Simulation summary

With hybrid DFT (HSE06), we obtain for nickel tungstate (P2/c) (-3% (100) biaxial strain) (remark: not the ground state) a longest W–neighbour distance in the first coordination sphere of 2.097 angstrom and an ε$_{zz}$ (z normal to the (100) plane) of 3.115 %.
Calculations on W2RuNi (Pmm2) with DFT (r2SCAN) yield a longest W–neighbour distance in the first coordination sphere of 2.782 angstrom.
Calculations on tungsten pentafluoride (C2/c) (-1.2% (001) biaxial strain) with r2SCAN+rVV10 yield a longest W–neighbour distance in the first coordination sphere of 1.980 angstrom and an ε$_{zz}$ (z normal to the (001) plane) of 0.220 %.